[Ti(C6H5O3)(OH)(H2O)3]2+ in water, distorted octahedral, singlet, ligand bound by 1 carbonyl O and 1 phenolic O; ligand, in any protonation state: maltolate by ωB97M-V/SMD//B3LYP-D4 with no outer waters → IAO charge on Ti 1.53 e, intrinsic atomic orbital charge on the maltolate ligand -0.09 e, average IAO charge per water ligand 0.25 e, IAO charge on the hydroxide ligand -0.18 e, intrinsic atomic orbital (IAO) charge of the most positive hydrogen 0.458 e
SiH3Cl on Si-terminated C54 TiSi2(111) with preadsorbed C6H6 (1.7 nm⁻²), 1.82 nm² of surface per periodic cell by rev-vdW-DF2 (remark: a pose with a barely broken bond is lower; an adsorbed state may be short-lived) → q_ads (Bader) -0.38 e, adsorbate-induced work function change 0.27 eV, highest harmonic vibrational frequency of the adsorbate 2100 cm⁻¹
ferroelectric t-PbZr0.5Ti0.5O3(001) (P4mm) between (001)-oriented iridium plates with no voltage across them, 17-cation-plane film ending in (Zr,Ti)O2, chemically ordered alloy, fcc Ir lattice-matched to the film, atomically abrupt single-domain model by RPBE on r2SCAN+rVV10 geometries (remark: not checked against measurements; carriers spilled into the film in r2SCAN+rVV10, so barriers and fields reflect a pinned band edge, not the interface) → E⊥ in the film (normal to the film plane, negative if opposing P) -3.3 MV/cm
regular Si–Si bond near the relaxed Si0.25Ge0.75(001)/SiO2 interface, 0.7 Å into the Si0.25Ge0.75 from interface 2, total charge 0, reaction: Si-Si + NH3 → Si-NH2 + H-Si by HSE (remark: one path at one site in one model; an end point may not be fully relaxed; not checked against measurements) → energy of the reaction-path end point relative to the neutral site and NH3 at infinite separation 0.57 eV
SiH3SiH2SiH2 adsorbed on Si-terminated IrSi(011) (axes b < a < c) precovered with 4.4 PF3 per nm², 1.57 nm² of surface per periodic cell by optB88-vdW//rev-vdW-DF2 (remark: the same calculation in rev-vdW-DF2 missed its lab check on clean surfaces; an adsorbate has partly split; an adsorbed state may be short-lived) → weakening of adsorption relative to the clean surface (positive if weaker) 1.48 eV
otherwise adsorbate-free InN(10-10) surface, reaction OH* + H* → O* + H2(g) (elimination from an adsorbed fragment; the group's H leaves with the other site's H) at two bonded surface atoms (In-OH and N-H), cell cross-section 1.61 nm² parallel to the surface by rev-vdW-DF2//r2SCAN+rVV10 (remark: not checked against measurements; the path's product lies well above the lowest; the surface rearranged as it relaxed) → ΔE_rxn (separated products) 4.65 eV
OH-terminated amorphous HfO2 (6.7 OH nm⁻²), band of the Hf-O stretch of O bonded to Hf and Mo (the lower in wavenumber of 2 such; one mode per cell) at the reacting site after the step O-H* + MoO2Cl2 → O-MoO2Cl* + HCl, cell covering 1.2 square nanometres by r2SCAN+rVV10 (remark: such values missed their lab check in r2SCAN+rVV10; one small patch, and a learned potential made the glass; the product may have lower forms) → harmonic frequency 502 cm⁻¹
the reaction (CH3)3CNH2* → CH3C(CH2)(CH3)NH2* + H* on Ir(111) precovered with 3.1 acac per nm², 1.61 nm² cell, acac: acetylacetonate by harmonic transition-state theory on RPBE//rev-vdW-DF2 (remark: the layer rearranges into a higher form than its reference, and a lower one may exist; the layer has a lower arrangement that the search missed; the search may have missed a lower arrangement of the layer; may be too fast, as any rise to the separated fragments isn't counted; the reactant is unbound in this method, so this means little) → log10 k_fwd (s⁻¹) at 200 °C 6.0, log10 k_fwd (s⁻¹) at 300 °C 7.2, log10 k_fwd (s⁻¹) at 400 °C 8.0
tantalum hemicarbide (space group P-3m1), Nb diffusion by exchange with a vacancy, on the Ta sublattice, in a pair with one Ta vacancy by PBEsol on r2SCAN geometries (remark: not checked against measurements; activation energies built on it missed their lab check) → migration barrier within the (001) plane 3.18 eV, upper limit on the migration energy for diffusion in all three dimensions 5.81 eV, peak energy of the highest impurity–vacancy exchange step, measured from the most strongly bound impurity–vacancy pair 2.73 eV
boron nitride (space group P63/mmc), layered hexagonal phase, uniaxial tensile stress along [10-10], transverse stresses relaxed by HSE06 on r2SCAN+rVV10 geometries (remark: the same calculation in r2SCAN+rVV10 missed its lab check) → theoretical tensile strength evaluated at the r2SCAN+rVV10 peak strain 94.9 GPa
magnesia, defect pair of Sc substituting for Mg and the Mg vacancy, charge +1, spin 1, about C2v symmetry, nucleus: Mg with 6 O at 2.06 to 2.12 Å, 2.12 Å from the atom with the most spin by PBEsol on HSE06 geometries (remark: HSE06, which gave the structure, may spread the hole too far) → e²qQ/h for ²⁵Mg -0.52 MHz, net spin within the atom's Voronoi cell -0.006 electrons
hexagonal La2O3 (space group P-3m1), Ti on La's site, net spin 0 μB at charge -1 and 1 μB at charge -2 by r²SCAN (remark: the spin is unsure; a lower electronic state was found; the host also self-traps holes; such values missed their lab check) → emission FWHM at 0 K for hole capture in charge state -2 0.43 eV
VSi2 (space group P6222), C trapped at a vacancy of Si, C next to 5 Si and 5 V, including the vacancy's formation, C taken from CH4 with release of H2, removed Si referred to the pure element by r2SCAN+rVV10 on rescaled r2SCAN geometries (remark: not checked against measurements) → solution energy E_sol excluding zero-point energy 4.47 eV, solution energy E_sol with r²SCAN ZPE 3.85 eV
InF3(01-12), ligand transfer F* + Al(C2H5)3 → C2H5* + AlF(C2H5)2, which hands C2H5 to a top In atom (originally bonded to 6 F), simulation cell with a 1.17 nm² cross-section parallel to the surface by HSE06-D3(BJ)//r2SCAN+rVV10 (remark: r2SCAN+rVV10 missed its lab check on barriers; a lower path may exist; a more strongly bound state lies off this path; the saddle may be that of another motion) → overall energy barrier, desorption included (largest energy rise from any state to any later state) 1.63 eV
rock-salt lead(II) selenide, O interstitial by HSE (remark: a further charge may be stable; a lower state may be missing; this method missed its lab check) → most positive stable charge 0.00 e, minimum stable charge state -2 e
cubic scandia (space group Ia-3), defect pair of F substituting for O and the O vacancy, charge -3, atom: F with 4 Sc at 2.15 to 2.53 Å and 5 O at 2.69 to 2.78 Å, part of the defect by r²SCAN (remark: leaves out electrons in basins with no nucleus) → ground-state Bader charge of F -0.85 e
thermal ALD of CoSi2 on Co/Si-terminated CoSi2(110) from Co(acac)3, then SiH3CH3, doses: 10 Pa for 2 s then 100 Pa for 10 s, with 5 s purges, acac: acetylacetonate by a mean-field microkinetic model on rev-vdW-DF2 (worse than guessing on published processes) (remark: this model missed its lab check; the model has no sink for the precursor's carbon, so any that stays limits growth; no growth of CoSi2, with solid SiC favoured; that may be false, as this functional puts deposition too far uphill) → net Co growth per cycle at 300 °C 0.00 atoms/nm², net Si growth per cycle at 300 °C 0.00 atoms/nm²
zinc(II) oxide, Mg interstitial, net charge +2 e by r²SCAN (remark: rough, as an atom is too loosely held to be harmonic) → Mg self-force constant along the softest principal axis 10.3 eV/Å², on-site force constant of Mg along the intermediate principal axis 11.3 eV/Å², on-site spring constant k_max of magnesium in the direction of greatest stiffness 14.0 eV/Å²
corundum (aluminum oxide), P substituting for Al, charge -1, C3 symmetry, atom: the defect's P, with 3 O as neighbours by r²SCAN → largest principal self-force constant with all other atoms frozen 12.4 eV/Å², intermediate principal value of the onsite force-constant tensor Φii (all other atoms clamped) 12.4 eV/Å², lowest eigenvalue of the single-atom Hessian (all other atoms frozen) 9.21 eV/Å²
silicon carbide (space group F-43m), [221] tensile deformation with full transverse and shear relaxation by r²SCAN → volume change at 15% tensile strain 11.9 %, volume change at 17.5% tensile strain 14.1 %, volume change at 18.1% tensile strain 14.7 %, volume change at 18.8% tensile strain 15.3 %, volume change at 20% tensile strain 16.5 %
β-silicon nitride, Rh substituting for Si, charge -1, spin 1, about C1 symmetry, nucleus: N with 2 Si at 1.67 to 1.68 Å and 1 Rh at 1.91 Å, 1.91 Å from the atom with the most spin by HSE → ¹⁴N isotropic hyperfine coupling constant 7.80 MHz, axial part b of the ¹⁴N hyperfine interaction (A∥ = a_iso + 2b) -2.49 MHz, e²Qq/h (¹⁴N) -1.73 MHz, η 0.68, net spin within the atom's Voronoi cell 0.190 electrons, s-orbital spin population in the atom's PAW sphere 0.007 electrons
zinc-blende ZnS, Nb substituting for Zn by HSE (remark: a charge may not be stable) → most positive stable charge 3 e
normal-density SiO2 continuous random network generated by bond switching, one HF molecule, at one cell's bottleneck, in a ring of 7 Si and 7 O atoms, centred 2.38 Å from the nearest atom of the undisturbed glass, closest contact H to O 1.57 Å by r2SCAN+rVV10 (remark: not checked against measurements; the glass is a bond-switching model) → permeation energy barrier ΔE_perm (top of the easiest pathway through the glass, with the free gas as zero) -0.18 eV, migration energy Em (deepest site to the peak of the lowest-barrier path across the glass) 0.45 eV, zero-point vibrational energy correction to the permeation barrier height 0.08 eV
Si(111):H (1 H per top Si), etch step (*Si)GeH2Cl + H2O(g) → *SiH + GeH2Cl(OH)(g) (H2O breaking the last Ge-Si back bond), computational cell spanning 1.15 nm² in the surface plane by r2SCAN+rVV10 → change in outward dipole moment per cell from the initial surface to the transition state 0.38 e Å, partial atomic charge (Hirshfeld) of the reacting Si in the transition structure -0.08 e, partial atomic charge (Hirshfeld) of the reacting Ge in the transition structure 0.40 e, partial atomic charge (Hirshfeld) of the reacting O in the transition structure -0.16 e, partial atomic charge (Hirshfeld) of the reacting H in the transition structure 0.07 e, change in outward dipole moment per cell after the reaction step and removal of any gaseous product, relative to the surface before the step 0.18 e Å
one Hf atom on free-standing monolayer 1T-HfSe2 with one Se vacancy in the upper face by r2SCAN+rVV10 (remark: this method missed its lab check; a site away from the opening is lower) → E_bind at the most favourable binding site, free-atom reference, positive when bound 4.89 eV, formation energy at the most stable site, referenced to bulk Hf 1.80 eV, energy at the most stable site relative to an adatom on the pristine sheet -0.38 eV
aqueous cleavage of the Ti-N bond of Ti(OOH)(OH)2-NHTi(OH)3 (a cluster model of titanium nitride in peroxide) by HCl, pathway with the new ligand coordinating to the metal first, 3 additional explicit waters, preformed etchant complex at 1 mol/L by r2SCAN-D4/SMD//B3LYP-D4 (remark: this method missed its lab check; no saddle was found, so a constrained structure stands in for it; includes the metal's uptake of water; the metal may hold too few waters; forms with a further bridge, which can be much lower, were left out) → ΔG_TS2 relative to the free reactants (Ti-N breaking, T = 25 °C) 16.3 kJ/mol
a-Hf0.5Zr0.5O2 on a-SiO2, Si atom (bonded to 3 O at 1.60 to 1.65 Å and 1 Si at 2.58 Å; 1.4 Å from the defect's centre; 3.4 Å into the amorphous SiO2 from the interface) at an O vacancy (charge 0; 3.1 Å into the amorphous SiO2 from the interface) in a stack by PBEsol ΔSCF on HSE06 geometries (remark: atoms' shifts narrowly missed their lab check; one small model of the interface; the frozen core made Si's shifts 12% too large in test molecules) → Si 2p core-level shift relative to the same atom in the defect-free structure -0.56 eV, initial-state term of ΔEB(Si 2p) relative to the same atom in the defect-free model 0.04 eV, final-state component of the Si 2p CLS vs. the same atom in the defect-free cell -0.60 eV
the aqueous reaction H2O2 + Sc(OH)2(OScCl2(H2O))(H2O) → ScCl2(OOH)(H2O) + Sc(OH)3(H2O), undissociated molecules at 1 mol/L in pure water, no explicit solvent by PBE0-D3(BJ)/SMD//B3LYP-D4 (remark: checked against only a few measurements) → Gibbs free energy of reaction at 25 °C 29.0 kJ/mol
amorphous ternary oxide containing gallium and zinc in a mole ratio of 1 to 2, Ga atom (bonded to 4 O; 3.47 Å from the defect) at an O vacancy with one H 4.0 Å away (charge -1; as H on metal; the missing O was bonded to 1 Ga and 2 Zn; the metals nearest to the vacant site are Zn at 1.4 Å, Zn at 1.7 Å, Ga at 2.1 Å, Ga at 3.1 Å and Zn at 3.2 Å) by r²SCAN (remark: such values missed their lab check; a learned potential made the glass; metals trap two of the electrons, and in HSE06 such forms are almost never as stable as charge +1) → gallium-71 quadrupolar coupling C_Q 15.9 MHz, quadrupole asymmetry parameter η 0.81
H-covered Ge(001)-2×1, reaction SiH3(g) + H* → SiH4(g) (abstraction by a radical) at a surface Sn atom next to Ge, 2.56 nm² cell by HSE06-D3(BJ)//r2SCAN+rVV10 with a ωB97M-V cluster correction (remark: not checked against measurements) → reaction energy from separated reactants to separated products -1.26 eV, reaction energy from separated reactants to adsorbed products, before desorption -1.55 eV, desorption energy E_des (gaseous product) 0.29 eV
pristine Ag(111), ordered monolayer of the carboxylic acid C8H8O2 (R-COOH → RCOO* + ½ H2, R = benzyl) by r2SCAN+rVV10 on rev-vdW-DF2 geometries (remark: this kind of calculation missed its lab check) → SAM packing density with the lowest energy per adsorbate (3.47 vs 3.97 vs 4.63) 3.47 molecules/nm²
amorphous Ta2O5 surface at a coverage of 4.7 OH per nm², surface O atom (bonded to H and Ta, and to Al of the adsorbate; 2.3 Å below the adsorbate-free surface's top heavy atom) beside the adsorbed product of the step O-H* + O-AlEt2* → (O)2AlEt* + C2H6 (earlier: AlEt3 monomer binds at O-H and loses Et as C2H6), at a coverage of 0.79/nm² by r2SCAN ΔSCF on r2SCAN+rVV10 geometries (remark: its lab check passed, but had no case like this; one small patch, and a learned potential made the glass; the surface is metastable, as it has a lower form; the product may have lower forms) → O 1s BE (vs. E_vac of the adsorbate-free surface, one-point calibration to experiment) 537.09 eV, ΔBE(O 1s) vs. the substrate peak 1.86 eV, ΔBE_initial(O 1s) vs. substrate peak 0.46 eV, final-state relaxation term in BE(O 1s) − BE(substrate O 1s) 1.40 eV